Relaxed structures from a DFT study of an O vacancy near the interface of HfO2 on Ge(001)

They can include metastable forms and reference structures, such as a clean host or a free molecule. Learned potentials proposed many of the starting structures, and made any amorphous part.

A reaction's end (Ge88H6Hf37O85, charge +2), relaxed in r2SCAN:
216
Lattice="11.3521 0 0 0 11.3521 0 -0.0988 -0.4446 27.7928" pbc="T T T"
Ge 0.29 2.422 0.481
Ge 8.116 5.497 0.539
Ge 5.835 7.93 0.513
Ge 11.093 8.708 0.466
Ge 2.595 0.053 0.601
Ge 5.079 3.19 0.632
Ge 3.271 4.948 0.659
Ge 8.791 11.215 0.699
Ge 9.799 6.981 1.678
Ge 7.055 9.753 1.716
Ge 4.164 1.349 1.921
Ge 1.417 4.056 1.939
Ge 4.163 6.859 1.925
Ge 6.89 4.051 2.021
Ge 1.277 9.87 1.969
Ge 10.055 1.355 2.078
Ge 11.255 5.567 3.151
Ge 8.457 8.376 3.234
Ge 5.629 11.193 3.177
Ge 8.454 2.711 3.339
Ge 2.749 8.382 3.25
Ge 2.736 2.637 3.433
Ge 5.602 5.563 3.439
Ge 11.333 11.22 3.509
Ge 1.325 6.941 4.641
Ge 7.033 1.227 4.674
Ge 9.877 4.188 4.69
Ge 7.054 7.014 4.742
Ge 4.209 9.806 4.658
Ge 9.832 9.764 4.745
Ge 4.167 4.103 4.772
Ge 1.381 1.276 4.89
Ge 5.628 2.671 6.103
Ge 2.741 5.554 6.103
Ge 8.471 5.591 6.133
Ge 11.287 8.344 6.098
Ge 5.616 8.42 6.123
Ge 8.432 11.209 6.126
Ge 11.273 2.753 6.156
Ge 2.832 11.187 6.181
Ge 9.845 1.3 7.531
Ge 7.032 4.131 7.494
Ge 4.168 6.98 7.501
Ge 1.36 9.753 7.519
Ge 4.239 1.288 7.571
Ge 1.364 4.156 7.555
Ge 9.894 6.975 7.574
Ge 7.038 9.823 7.558
Ge 2.806 2.74 8.948
Ge 8.447 2.752 8.928
Ge 5.596 5.556 8.893
Ge 11.292 11.201 8.896
Ge 5.641 -0.126 8.978
Ge 11.31 5.551 8.971
Ge 2.76 8.357 8.953
Ge 8.484 8.432 8.962
Ge 1.36 1.274 10.273
Ge 7.045 1.341 10.341
Ge 7.021 6.99 10.282
Ge 4.195 9.783 10.329
Ge 9.888 4.138 10.358
Ge 4.198 4.192 10.389
Ge 1.35 6.96 10.404
Ge 9.915 9.837 10.417
Ge 2.783 -0.115 11.683
Ge 11.296 2.633 11.708
Ge 8.483 5.655 11.689
Ge 5.598 8.348 11.729
Ge 8.488 -0.018 11.76
Ge 5.651 2.769 11.756
Ge 2.74 5.558 11.851
Ge -0.024 8.378 11.854
Ge 7.017 9.892 13.025
Ge 4.189 1.327 13.09
Ge 7.223 4.108 13.088
Ge 1.254 4.097 13.164
Ge 1.488 9.792 13.188
Ge 9.889 1.32 13.281
Ge 4.187 6.976 13.255
Ge 9.887 6.967 13.279
H 1.248 1.149 14.335
Ge 5.929 5.689 14.338
Ge 5.522 -0.163 14.417
Ge 2.428 2.356 14.418
Ge 9.06 3.287 14.513
Ge 10.795 5.049 14.458
Ge 8.25 8.407 14.486
Ge 0.069 -0.13 14.561
Ge 3.207 8.78 14.631
O 6.821 7.273 14.708
O 4.34 10.097 15.254
H 6.303 0.523 15.55
H 11.272 5.289 15.878
O 2.525 2.29 16.13
O 5.981 5.293 16.085
O 8.618 3.081 16.219
O 2.615 8.452 16.221
O 8.113 8.886 16.223
O 11.136 10.884 16.221
O 3.163 5.574 16.509
O 8.566 6.013 16.666
Hf 6.703 7.224 16.846
O 0.049 7.977 17.033
O 5.097 8.212 17.174
H 1.949 3.672 17.262
Hf 7.548 4.267 17.422
Hf 1.959 6.948 17.445
O 8.157 0.599 17.545
O 4.437 0.689 17.521
O 5.728 3.154 17.525
O 2.219 10.728 17.544
Hf 4.191 9.939 17.645
O 0.4 5.657 17.776
Hf 4.24 4.65 17.867
Hf 2.476 1.313 17.973
Hf 0.408 9.785 17.97
Hf 6.325 1.268 18.135
Hf 9.96 6.781 18.108
Hf 8.212 9.928 18.129
O 2.244 3.534 18.181
O 6.236 10.422 18.249
O 5.888 5.802 18.435
O 7.746 7.82 18.517
Hf 9.794 1.574 18.617
O 0.539 1.287 18.666
O 10.013 10.87 18.663
O 7.989 2.761 18.927
O 10.449 3.537 18.919
O 1.965 8.427 18.871
O 8.353 5.323 18.957
O 2.933 5.87 19.022
O 10.076 8.586 19.055
Hf 0.74 4.539 19.456
O 4.093 9.973 19.644
O 5.861 1.042 20.031
O 2.909 1.194 19.965
O 4.289 3.818 19.967
O 10.489 6.035 19.983
Hf 6.902 6.603 19.985
O 0.695 10.332 20.017
O 7.995 10.246 20.172
Hf 9.076 4.086 20.439
O 6.041 8.285 20.548
O 10.056 1.547 20.652
Hf 2.496 9.2 20.748
Hf 9.926 9.876 20.711
O 1.253 3.016 20.785
Hf 5.934 10.35 20.784
Hf 0.941 0.986 20.881
Hf 3.447 5.505 20.977
Hf 4.48 2.127 21.085
O 1.344 5.563 21.117
O 7.978 5.584 21.341
O 3.364 7.451 21.388
O 5.436 5.87 21.463
O 10.522 4.34 21.836
O 9.396 8.28 21.815
O 8.08 3.135 21.993
Hf 10.903 6.622 21.967
O 0.744 8.344 21.952
O 4.193 9.658 22.064
O 1.946 10.89 22.076
O 10.729 10.989 22.246
O 5.348 0.441 22.392
Hf 5.158 7.868 22.441
O 8.06 0.382 22.568
O 3.161 1.831 22.563
Hf 1.002 3.938 22.638
Hf 9.446 1.706 22.724
O 5.329 3.246 22.679
O 3.033 4.475 22.669
Hf 6.816 4.602 22.733
O 6.716 9.349 22.731
O 0.322 1.942 23.098
Hf 3.574 -0.091 23.401
O 6.743 6.8 23.373
Hf 0.592 9.779 23.411
O 9.515 6.396 23.462
O 0.674 5.792 23.557
Hf 8.353 8.167 23.684
Hf 6.715 -0.153 23.966
Hf 3.766 3.271 24.119
O 2.451 9.676 24.198
O 4.558 7.492 24.326
O 9.496 3.376 24.416
O 10.317 8.954 24.374
O 9.603 0.906 24.678
O 1.673 3.627 24.652
O 7.267 4.689 24.655
O 4.907 10.473 24.741
O 8.002 9.881 24.919
O 2.903 1.366 24.955
O 6.958 1.57 25.034
O 4.712 4.758 25.036
O 0.386 -0.312 25.1
Hf 0.909 1.656 25.111
Hf 9.256 5.357 25.141
Hf 6.011 6.317 25.317
Hf 1.367 5.693 25.498
O 8.075 7.043 25.504
Hf 3.598 8.817 25.619
Hf 9.791 10.485 25.618
Hf 8.591 2.261 25.848
O 2.15 7.455 25.823
O 10.918 5.688 26.199
O 10.94 2.305 26.631
O 5.196 7.824 26.672
O 8.564 4.093 26.94
O 2.45 4.759 26.91
O 8.635 0.428 27.022
H 5.445 2.35 27.016
H 0.35 7.924 26.96
O 3.248 9.958 27.213
O 1.427 0.84 27.578
O 6.652 6.034 27.602
O 9.886 9.627 27.605

A reaction's end (Ge88H6Hf37O85, charge +2), relaxed in r2SCAN:
216
Lattice="11.3521 0 0 0 11.3521 0 -0.0988 -0.4446 27.7928" pbc="T T T"
Ge 0.292 2.402 0.486
Ge 8.123 5.485 0.544
Ge 5.844 7.918 0.514
Ge 11.104 8.693 0.471
Ge 2.597 0.027 0.626
Ge 5.083 3.185 0.617
Ge 3.259 4.933 0.605
Ge 8.801 11.194 0.714
Ge 9.805 6.974 1.683
Ge 7.058 9.745 1.72
Ge 4.172 1.347 1.915
Ge 1.424 4.055 1.924
Ge 4.149 6.848 1.896
Ge 6.889 4.044 2.021
Ge 1.274 9.857 1.989
Ge 10.055 1.351 2.085
Ge 11.268 5.566 3.147
Ge 2.756 8.374 3.25
Ge 8.464 8.374 3.235
Ge 5.638 11.198 3.175
Ge 8.457 2.71 3.342
Ge 2.752 2.648 3.423
Ge 5.596 5.565 3.421
Ge 11.337 11.224 3.519
Ge 1.332 6.944 4.643
Ge 7.038 1.231 4.677
Ge 9.886 4.194 4.685
Ge 7.052 7.015 4.73
Ge 4.217 9.812 4.652
Ge 9.835 9.767 4.749
Ge 4.178 4.111 4.773
Ge 1.396 1.292 4.881
Ge 5.646 2.687 6.106
Ge 11.292 2.768 6.149
Ge 2.755 5.566 6.103
Ge 8.479 5.604 6.124
Ge 5.628 8.431 6.115
Ge 11.298 8.354 6.101
Ge 8.439 11.218 6.128
Ge 2.849 11.208 6.172
Ge 9.86 1.318 7.516
Ge 7.054 4.15 7.5
Ge 4.181 6.998 7.496
Ge 1.37 9.782 7.507
Ge 4.258 1.305 7.571
Ge 1.375 4.178 7.556
Ge 9.896 6.989 7.575
Ge 7.045 9.832 7.558
Ge 11.296 -0.128 8.888
Ge 2.83 2.769 8.941
Ge 8.492 2.779 8.926
Ge 5.617 5.586 8.892
Ge 2.781 8.399 8.934
Ge 5.66 -0.109 8.979
Ge -0.033 5.573 8.974
Ge 8.491 8.448 8.968
Ge 1.369 1.308 10.25
Ge 7.095 1.355 10.322
Ge 7.03 7.016 10.299
Ge 4.211 9.806 10.332
Ge 4.222 4.222 10.384
Ge 9.921 4.16 10.385
Ge 1.354 7.024 10.379
Ge 9.924 9.864 10.419
Ge 2.773 -0.083 11.652
Ge 0.011 2.662 11.738
Ge 5.705 2.786 11.716
Ge 8.501 5.676 11.697
Ge 5.605 8.386 11.748
Ge 8.515 0 11.783
Ge 2.762 5.64 11.81
Ge -0.025 8.421 11.866
Ge 4.212 1.329 13.013
Ge 7.246 4.118 13.084
Ge 7.017 9.93 13.055
Ge 1.245 4.234 13.157
Ge 1.544 9.823 13.207
Ge 9.932 1.376 13.311
Ge 4.186 7.013 13.268
Ge 9.878 7.01 13.29
Ge 2.995 2.977 14.287
Ge 5.907 5.676 14.303
Ge 5.509 -0.118 14.434
Ge 10.785 5.126 14.512
Ge 8.217 8.403 14.5
Ge -0.035 11.097 14.546
Ge 9.071 3.332 14.551
O 6.808 7.251 14.695
Ge 3.208 8.778 14.7
O 4.323 10.138 15.253
H 6.26 0.613 15.552
O 3.956 3.316 15.62
H 0.296 2.321 15.806
H -0.057 5.359 15.922
O 5.904 5.276 16.035
O 8.638 3.074 16.233
O 8.098 8.873 16.221
O 11.042 10.745 16.173
H 0.746 2.713 16.26
O 3.063 5.797 16.291
O 2.554 8.559 16.282
O 8.521 5.994 16.664
Hf 6.654 7.181 16.849
O 0.006 7.939 17.062
O 5.045 8.195 17.111
Hf 4.107 4.536 17.408
O 4.368 0.713 17.522
O 5.791 3.115 17.535
Hf 7.517 4.231 17.454
Hf 1.876 6.932 17.45
O 8.133 0.614 17.573
Hf 4.15 9.915 17.627
O 2.151 10.75 17.587
O 2.412 3.271 17.875
O 0.327 5.635 17.898
Hf 0.376 9.737 18.005
Hf 8.177 9.923 18.103
O 6.197 10.416 18.083
Hf 6.287 1.244 18.153
Hf 9.889 6.746 18.196
Hf 2.515 1.259 18.267
O 5.832 5.728 18.355
O 7.673 7.806 18.516
O 10.004 10.877 18.623
O 0.527 1.353 18.72
Hf 9.758 1.582 18.67
O 2.889 5.626 18.825
O 10.471 3.541 18.945
O 1.935 8.391 18.891
O 8.017 2.772 18.975
O 8.309 5.321 18.95
O 10.013 8.607 19.058
Hf 1.023 4.166 19.157
O 4.105 9.906 19.634
Hf 6.803 6.531 19.938
O 5.833 0.954 20.049
O 4.23 3.656 20.033
O 2.89 0.998 20.149
O 10.251 6.131 20.104
O 7.923 10.237 20.142
O 0.642 10.305 20.051
Hf 9.127 4.175 20.454
O 6.016 8.233 20.57
O 10.021 1.434 20.692
Hf 9.851 9.902 20.716
O 1.223 2.875 20.777
Hf 3.42 5.396 20.841
Hf 2.476 9.15 20.765
Hf 5.896 10.29 20.843
O 1.318 5.363 20.868
Hf 0.836 0.882 21.024
Hf 4.503 2.06 21.17
O 7.891 5.574 21.329
O 3.346 7.37 21.276
O 5.382 5.797 21.446
O 10.486 4.349 21.937
O 9.408 8.331 21.867
O 8.081 3.143 21.982
Hf 10.892 6.608 21.954
O 0.79 8.288 21.964
O 4.135 9.583 22.094
O 1.909 10.823 22.156
O 10.719 10.925 22.285
O 5.313 0.361 22.437
Hf 5.093 7.777 22.421
Hf 0.999 3.918 22.54
O 8.026 0.358 22.59
O 3.144 1.793 22.624
O 3.038 4.455 22.608
Hf 9.386 1.716 22.745
O 5.331 3.171 22.743
Hf 6.781 4.571 22.723
O 6.672 9.308 22.746
O 0.277 1.902 23.055
O 6.702 6.76 23.367
Hf 0.573 9.691 23.441
Hf 3.532 -0.132 23.461
O 0.77 5.812 23.465
O 9.504 6.383 23.454
Hf 8.322 8.141 23.683
Hf 6.685 -0.195 23.996
Hf 3.711 3.265 24.114
O 4.525 7.465 24.33
O 2.42 9.633 24.266
O 9.459 3.337 24.428
O 10.298 8.901 24.427
O 1.619 3.604 24.581
O 9.595 0.892 24.694
O 7.239 4.659 24.653
O 4.879 10.443 24.788
O 7.988 9.852 24.925
O 2.835 1.338 24.99
O 4.673 4.747 25.034
O 0.362 -0.34 25.1
O 6.945 1.525 25.064
Hf 0.847 1.64 25.075
Hf 9.223 5.332 25.119
Hf 5.986 6.287 25.306
Hf 1.365 5.664 25.431
O 8.048 7.012 25.497
Hf 9.78 10.46 25.624
Hf 3.588 8.775 25.652
Hf 8.572 2.233 25.87
O 2.152 7.402 25.868
O 10.917 5.661 26.124
O 10.934 2.282 26.641
O 5.21 7.803 26.673
O 8.562 4.08 26.947
O 2.423 4.667 26.852
O 8.63 0.402 27.04
H 5.468 2.336 27.01
H 0.373 7.891 26.976
O 3.256 9.907 27.265
O 1.405 0.789 27.617
O 6.656 6.017 27.62
O 9.892 9.607 27.618

A reaction's end (Ge88H6Hf37O85, charge +2), relaxed in HSE06:
216
Lattice="11.3521 0 0 0 11.3521 0 -0.0988 -0.4446 27.7928" pbc="T T T"
Ge 0.33 2.412 0.487
Ge 8.153 5.491 0.523
Ge 5.875 7.916 0.51
Ge 11.107 8.711 0.48
Ge 2.632 0.052 0.603
Ge 5.101 3.202 0.643
Ge 3.285 4.956 0.64
Ge 8.814 11.208 0.702
Ge 9.821 6.977 1.69
Ge 7.079 9.75 1.725
Ge 4.192 1.355 1.929
Ge 1.447 4.059 1.942
Ge 4.191 6.86 1.92
Ge 6.926 4.059 2.022
Ge 1.302 9.88 1.973
Ge 10.086 1.351 2.079
Ge 11.287 5.574 3.159
Ge 2.781 8.391 3.248
Ge 8.483 8.378 3.245
Ge 5.661 11.202 3.185
Ge 8.489 2.718 3.341
Ge 2.772 2.65 3.442
Ge 5.635 5.571 3.436
Ge 0.016 11.23 3.52
Ge 1.359 6.954 4.645
Ge 7.069 1.237 4.679
Ge 9.909 4.198 4.699
Ge 4.237 9.817 4.664
Ge 9.866 9.772 4.75
Ge 4.208 4.116 4.779
Ge 7.079 7.021 4.752
Ge 1.415 1.292 4.902
Ge 5.672 2.687 6.113
Ge 2.782 5.573 6.107
Ge 8.503 5.604 6.144
Ge 5.646 8.435 6.133
Ge 11.324 8.36 6.108
Ge 8.473 11.224 6.132
Ge 11.308 2.771 6.168
Ge 2.87 11.204 6.194
Ge 9.88 1.319 7.543
Ge 7.073 4.146 7.517
Ge 4.199 7 7.517
Ge 1.393 9.774 7.533
Ge 4.281 1.309 7.582
Ge 1.405 4.179 7.56
Ge 9.925 6.995 7.584
Ge 7.076 9.839 7.56
Ge -0.027 -0.128 8.914
Ge 5.63 5.575 8.909
Ge 5.695 -0.102 8.983
Ge 2.847 2.764 8.956
Ge 8.5 2.774 8.956
Ge 0.001 5.579 8.974
Ge 2.795 8.385 8.973
Ge 8.516 8.454 8.975
Ge 1.398 1.306 10.284
Ge 7.052 7.014 10.298
Ge 4.245 9.819 10.332
Ge 7.099 1.355 10.364
Ge 4.229 4.215 10.409
Ge 9.955 4.167 10.378
Ge 1.374 6.992 10.423
Ge 9.942 9.863 10.436
Ge 2.839 -0.071 11.678
Ge 0.02 2.679 11.749
Ge 8.54 5.686 11.688
Ge 5.628 8.385 11.743
Ge 8.543 0.008 11.808
Ge 5.693 2.783 11.761
Ge 2.762 5.587 11.867
Ge -0.004 8.413 11.879
Ge 4.215 1.367 13.108
Ge 7.285 4.122 13.061
Ge 7.045 9.917 13.056
Ge 1.305 4.143 13.238
Ge 1.559 9.825 13.168
Ge 9.966 1.377 13.312
Ge 4.206 7.006 13.256
Ge 9.906 6.996 13.307
Ge 5.958 5.694 14.275
Ge 5.514 -0.158 14.435
Ge 0.194 -0.066 14.535
Ge 10.812 5.083 14.502
Ge 8.243 8.404 14.516
Ge 2.626 2.534 14.556
Ge 9.078 3.317 14.553
H 1.437 1.266 14.73
O 6.811 7.28 14.693
Ge 3.199 8.773 14.672
O 4.306 10.117 15.25
H 6.289 0.515 15.578
H 11.265 5.337 15.927
O 5.927 5.264 15.993
O 11.143 10.754 16.12
O 3.168 2.685 16.195
O 8.562 3.094 16.226
O 8.085 8.872 16.239
O 2.553 8.506 16.262
O 3.019 5.639 16.394
O 8.48 6.019 16.679
Hf 6.617 7.19 16.827
H 0.088 0.772 16.97
O -0.039 7.954 17.056
O 5.044 8.237 17.139
Hf 7.427 4.265 17.413
Hf 1.848 6.926 17.433
O 8.071 0.582 17.521
O 4.362 0.664 17.503
O 5.677 3.116 17.496
O 0.259 1.52 17.593
Hf 3.943 4.449 17.644
Hf 4.091 9.93 17.635
O 2.105 10.799 17.562
Hf 2.486 1.409 17.888
O 0.263 5.675 17.856
Hf 0.353 9.73 17.98
Hf 6.253 1.253 18.119
Hf 8.162 9.911 18.129
Hf 9.833 6.802 18.174
O 2.21 3.418 18.296
O 5.796 5.73 18.341
O 6.165 10.404 18.255
O 7.674 7.791 18.512
O 10.002 10.916 18.547
Hf 9.659 1.599 18.559
O 7.924 2.738 18.921
O 8.268 5.3 18.943
O 2.851 5.787 18.917
O 1.87 8.425 18.878
O 10.406 3.466 19.02
O 9.989 8.669 19.074
Hf 0.805 4.382 19.336
O 4.029 9.946 19.633
O 2.731 1.167 19.874
Hf 6.767 6.526 19.915
O 5.744 1.012 20.004
O 4.256 3.764 19.961
O 0.64 10.459 20.025
O 10.292 6.078 20.061
O 7.938 10.305 20.137
Hf 9.056 4.166 20.463
O 5.999 8.242 20.528
O 10.128 1.272 20.605
Hf 9.889 10.094 20.716
Hf 5.874 10.307 20.732
O 1.104 2.921 20.809
Hf 2.465 9.15 20.757
Hf 3.402 5.456 20.88
Hf 4.372 2.089 21.03
O 1.29 5.482 21.011
Hf 0.995 0.924 21.192
O 7.84 5.561 21.323
O 3.358 7.406 21.317
O 5.361 5.821 21.463
O 10.451 4.343 21.907
Hf 10.899 6.654 21.934
O 9.486 8.437 21.86
O 8.073 3.115 21.974
O 0.824 8.297 21.97
O 4.181 9.604 22.056
O 1.98 10.746 22.142
O 5.334 0.395 22.381
Hf 5.138 7.82 22.419
O 10.816 10.957 22.359
O 8.133 0.33 22.546
O 3.013 1.708 22.463
O 5.267 3.143 22.637
Hf 0.951 3.951 22.603
O 2.995 4.4 22.566
Hf 9.448 1.714 22.74
Hf 6.737 4.545 22.711
O 6.708 9.32 22.699
O 0.313 1.919 23.117
O 6.726 6.782 23.346
Hf 3.594 -0.153 23.423
O 9.504 6.419 23.408
O 0.705 5.811 23.518
Hf 0.603 9.671 23.476
Hf 8.355 8.175 23.633
Hf 6.724 -0.18 23.914
Hf 3.733 3.262 24.059
O 4.561 7.482 24.325
O 2.464 9.667 24.279
O 9.488 3.35 24.407
O 10.335 8.904 24.454
O 1.655 3.619 24.613
O 7.266 4.668 24.613
O 9.618 0.907 24.682
O 4.94 10.443 24.744
O 2.932 1.376 24.912
O 4.717 4.735 24.913
O 8.021 9.875 24.875
O 6.988 1.542 24.986
O 0.391 -0.323 25.116
Hf 0.928 1.632 25.134
Hf 9.246 5.35 25.081
Hf 6.03 6.308 25.279
Hf 1.368 5.682 25.472
O 8.06 7.019 25.461
Hf 9.789 10.477 25.618
Hf 3.623 8.781 25.653
Hf 8.588 2.245 25.84
O 2.159 7.434 25.829
O 10.91 5.676 26.137
O 10.976 2.295 26.643
O 5.227 7.788 26.671
O 8.572 4.098 26.911
O 2.472 4.752 26.884
O 8.637 0.412 27.022
H 5.466 2.355 27.027
H 0.368 7.897 26.985
O 3.301 9.937 27.247
O 1.475 0.845 27.576
O 6.695 6.033 27.611
O 9.898 9.62 27.61

A reaction's end (Ge88H6Hf37O85, charge +2), relaxed in HSE06:
216
Lattice="11.3521 0 0 0 11.3521 0 -0.0988 -0.4446 27.7928" pbc="T T T"
Ge 0.307 2.395 0.485
Ge 8.125 5.491 0.542
Ge 5.848 7.922 0.511
Ge 11.107 8.693 0.485
Ge 2.612 0.028 0.619
Ge 5.078 3.199 0.637
Ge 3.262 4.952 0.628
Ge 8.818 11.182 0.708
Ge 9.804 6.974 1.696
Ge 7.066 9.745 1.725
Ge 4.175 1.35 1.927
Ge 1.427 4.053 1.931
Ge 4.168 6.855 1.916
Ge 6.896 4.054 2.029
Ge 1.287 9.864 1.99
Ge 10.067 1.346 2.084
Ge 11.273 5.569 3.154
Ge 8.469 8.379 3.248
Ge 5.65 11.204 3.18
Ge 8.469 2.716 3.337
Ge 2.768 8.382 3.255
Ge 2.754 2.651 3.435
Ge 5.612 5.574 3.437
Ge 0.003 11.232 3.525
Ge 1.341 6.952 4.644
Ge 7.052 1.241 4.677
Ge 9.891 4.198 4.691
Ge 4.225 9.819 4.658
Ge 4.186 4.121 4.78
Ge 7.062 7.024 4.75
Ge 9.848 9.776 4.753
Ge 1.401 1.3 4.902
Ge 5.654 2.69 6.107
Ge 2.762 5.58 6.109
Ge 8.491 5.609 6.138
Ge 5.635 8.444 6.13
Ge 11.31 8.362 6.105
Ge 8.457 11.235 6.131
Ge 11.29 2.779 6.163
Ge 2.86 11.211 6.185
Ge 9.867 1.328 7.541
Ge 7.057 4.154 7.505
Ge 4.183 7.016 7.512
Ge 1.377 9.788 7.521
Ge 4.269 1.312 7.579
Ge 1.379 4.193 7.558
Ge 9.91 7 7.581
Ge 7.059 9.854 7.557
Ge 11.31 -0.122 8.909
Ge 2.825 2.772 8.933
Ge 8.482 2.782 8.947
Ge 5.618 5.589 8.895
Ge 5.682 -0.09 8.99
Ge -0.01 5.597 8.985
Ge 2.78 8.413 8.964
Ge 8.51 8.475 8.96
Ge 1.389 1.32 10.272
Ge 7.04 7.04 10.266
Ge 4.23 9.836 10.343
Ge 7.098 1.36 10.368
Ge 4.203 4.221 10.374
Ge 9.926 4.184 10.374
Ge 1.36 7.039 10.42
Ge 9.931 9.874 10.437
Ge 2.794 -0.061 11.697
Ge -0.032 2.639 11.737
Ge 5.673 2.808 11.727
Ge 8.523 5.732 11.666
Ge 5.619 8.385 11.73
Ge 8.554 0.027 11.819
Ge 2.769 5.624 11.824
Ge 0.004 8.465 11.901
Ge 7.226 4.18 13.002
Ge 7.033 9.927 13.028
Ge 4.246 1.375 13.111
Ge 1.21 4.256 13.146
Ge 4.197 7.015 13.245
Ge 1.505 9.913 13.244
Ge 9.892 7.037 13.288
Ge 9.992 1.333 13.369
Ge 2.403 2.479 14.27
Ge 5.923 5.703 14.305
Ge 5.517 -0.177 14.446
Ge 8.997 3.32 14.425
Ge 10.715 5.1 14.492
Ge 8.228 8.419 14.49
Ge 3.179 8.776 14.629
O 6.823 7.264 14.694
Ge 0.278 0.038 14.761
O 4.35 10.061 15.248
O 1.489 1.365 15.273
H 6.301 0.523 15.562
H 11.267 5.304 15.893
O 5.928 5.271 16.027
O 8.418 3.114 16.067
O 2.567 8.405 16.194
O 8.098 8.86 16.215
O 11.095 10.653 16.214
O 3.116 5.55 16.385
H 10.236 2.235 16.506
H 10.92 1.97 16.698
O 8.533 5.979 16.675
Hf 6.692 7.186 16.837
O 0.046 7.843 17.059
O 5.05 8.132 17.161
Hf 7.485 4.237 17.425
Hf 1.914 6.864 17.425
O 4.387 0.679 17.455
O 5.713 3.085 17.455
O 8.164 0.588 17.557
Hf 4.195 9.873 17.617
O 2.199 10.649 17.582
Hf 4.169 4.545 17.7
O 2.493 3.229 17.86
O 0.375 5.568 17.912
Hf 0.386 9.675 17.954
Hf 6.306 1.218 18.104
Hf 8.22 9.911 18.098
O 6.226 10.406 18.077
Hf 2.51 1.195 18.161
Hf 9.931 6.691 18.183
O 5.884 5.701 18.381
O 7.687 7.8 18.511
Hf 9.763 1.562 18.681
O 10.027 10.873 18.667
O 0.559 1.368 18.752
O 7.997 2.751 18.889
O 8.325 5.296 18.945
O 2.918 5.673 18.899
O 1.969 8.328 18.863
O 10.477 3.529 18.958
O 10.023 8.592 18.987
Hf 1.046 4.083 19.153
O 4.128 9.898 19.618
O 5.839 0.964 19.999
O 4.25 3.716 19.977
Hf 6.849 6.545 19.951
O 0.685 10.273 20.005
O 2.917 1.033 20.059
O 10.256 6.13 20.105
O 7.96 10.22 20.136
Hf 9.146 4.172 20.457
O 6.033 8.236 20.571
O 10.035 1.501 20.704
Hf 2.49 9.145 20.719
Hf 9.896 9.849 20.69
O 1.248 2.858 20.805
Hf 5.923 10.294 20.824
O 1.314 5.321 20.862
Hf 3.407 5.426 20.902
Hf 0.852 0.871 20.974
Hf 4.506 2.069 21.115
O 7.911 5.577 21.334
O 3.34 7.38 21.326
O 5.396 5.817 21.444
O 9.408 8.302 21.848
O 10.488 4.351 21.948
O 0.773 8.301 21.937
O 8.084 3.156 21.968
Hf 10.9 6.598 21.958
O 4.16 9.597 22.061
O 1.931 10.822 22.107
O 10.746 10.927 22.221
O 5.34 0.375 22.392
Hf 5.117 7.8 22.422
O 8.042 0.386 22.591
O 3.179 1.782 22.584
Hf 0.997 3.909 22.553
O 3.036 4.432 22.611
Hf 9.4 1.742 22.746
O 5.334 3.184 22.686
Hf 6.784 4.582 22.715
O 6.691 9.323 22.734
O 0.286 1.909 23.08
Hf 3.559 -0.137 23.413
O 6.714 6.774 23.362
Hf 0.591 9.712 23.412
O 0.79 5.808 23.456
O 9.526 6.392 23.468
Hf 8.341 8.142 23.68
Hf 6.708 -0.185 23.98
Hf 3.737 3.246 24.094
O 2.437 9.65 24.233
O 4.547 7.48 24.329
O 9.449 3.336 24.432
O 10.31 8.928 24.391
O 1.651 3.607 24.593
O 7.246 4.675 24.64
O 9.593 0.891 24.692
O 4.892 10.454 24.752
O 8.003 9.856 24.912
O 2.866 1.347 24.954
O 4.693 4.741 24.993
O 0.372 -0.331 25.077
O 6.951 1.525 25.074
Hf 0.88 1.641 25.078
Hf 9.227 5.33 25.123
Hf 5.995 6.293 25.3
Hf 1.384 5.676 25.431
O 8.052 7.016 25.488
Hf 3.595 8.791 25.636
Hf 9.792 10.464 25.613
O 2.149 7.432 25.829
Hf 8.579 2.223 25.874
O 10.93 5.661 26.106
O 10.956 2.274 26.642
O 5.201 7.797 26.675
O 8.566 4.086 26.946
O 2.446 4.74 26.877
O 8.643 0.39 27.039
H 5.458 2.347 27.029
H 0.385 7.868 27
O 3.271 9.921 27.25
O 1.429 0.796 27.62
O 6.671 6.035 27.624
O 9.903 9.6 27.612
